Within SevenNet-0 (machine-learned potential), Sr2RuInO6 in Fm-3m (remark: not the ground state) is found to have a bulk modulus B0 of 152 GPa.
Within HSEsol, tetragonal Na2SiTe4Zn in I-4, No. 82 is found to have a calculated bandgap of 2.34 eV.
rhombohedral GeIr3Sr2 in R-3m, No. 166 was studied in HSE06 hybrid DFT (remark: doubtful: it includes the strain energy of another functional's geometry), where its ΔHf equals -0.38 eV/atom.
Within PET-OMAD-S (machine-learned potential), rhombohedral As4Ga2In3Sb in R3m, No. 160 is found to have a lowest zone-centre optic mode frequency (negative when imaginary) of 13.02 cm^-1.
Within HSE12, monoclinic CdHg2SSeTe in P21, No. 4 is found to have a calculated minimum direct band gap of 0.989 eV.
Within HSE06 hybrid DFT, BeZn2Se2Te in P3m1 is found to have a calculated minimum direct band gap of 2.321 eV.
Within SOGGA, orthorhombic Ba2Ge3Mn4Pb in Amm2, No. 38 is found to have a ΔHf of -0.13 eV/atom.
Within DFT (PBEsol), cubic C4Nb3Ti in Pm-3m, No. 221 (fixed Nb3CrC4 cell) (remark: without LO-TO splitting) is found to have a highest Γ-point phonon frequency of 634 cm^-1.
orthorhombic Ba2O3Sr2 in Cmm2, No. 35 was studied in HSE06 hybrid DFT, where its max. Γ phonon freq. (computed cell) equals 342.9 cm^-1 and its mixing energy relative to Ba4O3 and Sr4O3 in the P-43m structure equals 10.06 meV per atom.
Within PET-OMAD-S (machine-learned potential), orthorhombic B4VZr2 in Immm, No. 71 is found to have an atomic volume of 10.8 Å³ per atom.
Within HSE12s, tetragonal As2MgNa2Zn in P-4m2, No. 115 is found to have an atomic volume of 21.9 Å³ per atom.
rhombohedral Br2CY2 in R-3m, No. 166 (applied [11-20]–[0001] shear of +1.2%) was studied in DD-RSH-CAM, where its calculated bandgap equals 1.87 eV.